Simulation summary

## CoK₂O₂ (P2₁/c)
DFT-r2SCAN results
total magnetic moment per atom: 0.00 Bohr magnetons per atom

## Sn₂GeSeTe₂ (P3m1)
PET-OMat-S (machine-learned potential) results
c44: 18.91 GPa
Poisson's ratio from the Hill-averaged bulk and shear moduli: 0.266
polycrystalline longitudinal elastic wave velocity vl: 2.910 km/s
speed of sound (shear waves, polycrystal): 1.642 km/s
θD from the mean sound velocity: 174.9 K